compound, symmetry, system, functional, remark, result
In4O8Si, "C2/m, monoclinic", at 12 GPa, mBJ, -, calculated smallest direct gap 3.535 eV
BeCd4Se3Te2, Imm2, -, r2SCAN meta-GGA, -, directionally averaged hole effective mass (harmonic mean) 0.261 m_e
C4Te6, "P2_1/c, monoclinic", -, r2SCAN0, -, calculated smallest direct gap 1.687 eV
Ta5Zn3, "I4/mcm, tetragonal", -, DFT (PBEsol), "doubtful: the average over energy may be far from the value at the Fermi level itself, and can even change the other way", average DOS within approximately ±0.4 eV of the Fermi level 0.767 states/eV per atom
C2H6Cl5SeTa, "Cmc2_1, orthorhombic", -, HSE06+D3(BJ), -, calculated band gap 3.24 eV
FeO6RuSb2, "Cm, monoclinic", uniaxial strain ∥ [100]: -3%, r2SCAN meta-GGA, -, volume per atom 13.2 Å^3/atom
Al7Ti, "Fm-3m, cubic", -, r2SCAN meta-GGA, -, average DOS within approximately ±0.2 eV of the Fermi level 0.605 states/eV per atom; elastic constant C11 144.3 GPa; elastic constant C12 80.49 GPa
In2O3, C2/m, -1.5% biaxial strain in the (001) plane, DFT (PBEsol), -, total energy per atom referenced to zero strain 5.161 meV per atom; half-trace of the in-plane stress tensor (compression negative) -4.332 GPa